DFT results

| Formula | Space group | Case | Theory | Mean atomic volume [Å³/atom] |
|---|---|---|---|---|
| Si₃C₂Ge | Imm2 | -3% biaxial strain in the (001) plane | r2SCAN meta-GGA | 12.6 |
| HfTa2Nb2N5 | R-3m | - | GGA-PBEsol | 10.6 |
| W₄S₇Se | Pm | +0.5% uniaxial strain along [010] | PET-MAD-S 1.6+D3(BJ) (machine-learned potential) | 18.4 |
| CaCdIn10 | P6/mmm | - | r²SCAN+rVV10 | 28.2 |